Computed values

According to DFT-r2SCAN, NpO(SO4) [C2/c] has a hole mass parallel to the c-axis of 1.6 m_0, a mh* (∥ b) of 27 m_0 and an effective hole mass mh along the reciprocal axis a* of 30 m_0.

According to r2SCAN+rVV10, CaSeBr [#12] has a hole mass parallel to the c-axis of 0.53 m_0 and an effective hole mass mh along the reciprocal axis a* of 1.9 m_0.

At the DFT-r2SCAN level, HoAgS2 [#92] shows an effective mass of holes in the a–b plane of 0.89 m_0 and a hole mass parallel to the c-axis of 6.0 m_0.

At the r2SCAN+rVV10 level, CsTl2ZnCl5 [#140] shows an effective mass of holes in the a–b plane of 0.94 m_0 and a hole mass parallel to the c-axis of 12 m_0.

According to r2SCAN+rVV10, PuHCl6 [#15] has a hole effective mass at 6° from [10−1] of 4.4 m_0, a mh* (∥ b) of 22 m_0 and a hole effective mass at 6° from [101] of 42 m_0.

According to r2SCAN+rVV10, Cs3RbAu6S5 [P31m] has an effective mass of holes in the a–b plane of 3.7 m_0 and a hole mass parallel to the c-axis of 3.4 m_0.

At the DFT-r2SCAN level, Ca2(SO4)2·H2O [P31] shows a hole mass parallel to the c-axis of 38 m_0.

At the DFT-r2SCAN level, RaGdCuO2(BO3) [#100] shows an effective mass of holes in the a–b plane of 0.38 m_0.

According to DFT-r2SCAN, CsTa(AsO4)2 [#12] has a mh* (∥ b) of 4.4 m_0, a hole effective mass at 11° from [10−1] of 7.2 m_0 and a hole effective mass at 12° from [101] of 12 m_0.

According to r2SCAN+rVV10, Si2H2S3 [#114] has an effective mass of holes in the a–b plane of 2.4 m_0 and a hole mass parallel to the c-axis of 5.5 m_0.

At the r2SCAN+rVV10 level, Rb2CdGeBr6 [#148] shows an effective mass of holes in the a–b plane of 0.68 m_0 and a hole mass parallel to the c-axis of 0.67 m_0.

At the r2SCAN+rVV10 level, C30H24CdN4O8 [#2] shows a hole effective mass mh* at 2° from [100] of 25 m_0.

At the r2SCAN+rVV10 level, C10H7F3N2O2 [#4] shows a hole effective mass along a of 2.5 m_0 and a mh* (∥ b) of 4.4 m_0.

At the DFT-r2SCAN level, SrSnO3 [P21/c] shows a hole effective mass mh* at 9° from [100] of 2.6 m_0, an effective mass of holes at 9° to the ab-plane normal of 5.9 m_0 and a mh* (∥ b) of 5.9 m_0.

At the r2SCAN+rVV10 level, Cs2PuI4Cl2 [#12] shows a mh* (∥ b) of 0.68 m_0, a hole effective mass along a of 7.7 m_0 and an effective hole mass along the ab-plane normal of 16 m_0.

According to r2SCAN+rVV10, C13H14BrNO3 [#5] has a mh* (∥ b) of 5.7 m_0, a hole effective mass at 13 degrees from the crystallographic c direction of 8.3 m_0 and a hole effective mass at 13 degrees from the direction perpendicular to the bc plane of 28 m_0.

According to DFT-r2SCAN, Rb3PmF6 [#14] has a mh* (∥ b) of 15 m_0, a hole effective mass mh* at 7° from [100] of 19 m_0 and an effective mass of holes at 7° to the ab-plane normal of 27 m_0.

According to r2SCAN+rVV10, Li2ThSb2 [P-3m1] has an effective mass of holes in the a–b plane of 0.43 m_0 and a hole mass parallel to the c-axis of 0.85 m_0.

According to r2SCAN+rVV10, AgTeO2F [#11] has a mh* (∥ b) of 2.5 m_0 and a hole effective mass along a of 4.7 m_0.

At the r2SCAN+rVV10 level, BaInSb [P3m1] shows an effective mass of holes in the a–b plane of 0.22 m_0 and a hole mass parallel to the c-axis of 0.47 m_0.

According to r2SCAN+rVV10, Tl2Sc2PaS6 [#12] has a mh* (∥ b) of 17 m_0, a hole effective mass mh* at 7° from [100] of 22 m_0 and an effective mass of holes at 7° to the ab-plane normal of 47 m_0.

At the r2SCAN+U level, CaLaTi2O6 [P2] shows a hole effective mass along a of 0.84 m_0 and a mh* (∥ b) of 7.6 m_0.

According to r2SCAN+rVV10, C4H14N3O12S2Tb [#2] has a hole effective mass at 2 degrees from the direction perpendicular to the bc plane of 4.3 m_0 and a hole effective mass at 3° from the b axis of 11 m_0.

At the DFT-r2SCAN level, Rb2RhF6 [#164] shows an effective mass of holes in the a–b plane of 13 m_0.

According to DFT-r2SCAN, Na2SrP4O12 [#125] has an effective mass of holes in the a–b plane of 3.1 m_0 and a hole mass parallel to the c-axis of 2.0 m_0.

According to r2SCAN+rVV10, C11H16N4O [P-1] has a hole effective mass at 3° from [1−10] of 1.5 m_0 and a hole effective mass at 8° from [110] of 18 m_0.

According to DFT-r2SCAN, RbK2NpO5 [#71] has a mh* (∥ b) of 4.0 m_0, a hole effective mass along a of 4.2 m_0 and a hole mass parallel to the c-axis of 6.8 m_0.

At the r2SCAN+rVV10 level, C11H14N4O5 [#2] shows a hole effective mass at 3° from the b axis of 3.8 m_0, an effective mass of holes at 5° to the ab-plane normal of 12 m_0 and a hole effective mass at 11 degrees from the direction perpendicular to the bc plane of 24 m_0.

At the r2SCAN+rVV10 level, K2BeSnCl6 [#146] shows an effective mass of holes in the a–b plane of 19 m_0 and a hole mass parallel to the c-axis of 3.5 m_0.

At the r2SCAN+U level, Li3Nb2VO6 [#12] shows an effective mass of holes at 14° to the ab-plane normal of 2.0 m_0, a mh* (∥ b) of 2.8 m_0 and a hole effective mass mh* at 14° from [100] of 15 m_0.

At the r2SCAN+U level, K4CrO4 [#2] shows a hole effective mass at 12° from the b axis of 6.4 m_0 and a hole effective mass at 20 degrees from the direction perpendicular to the bc plane of 15 m_0.

According to r2SCAN+U, Ba2NiPoO6 [#12] has a mh* (∥ b) of 0.79 m_0 and a hole effective mass at 20 degrees from the crystallographic c direction of 14 m_0.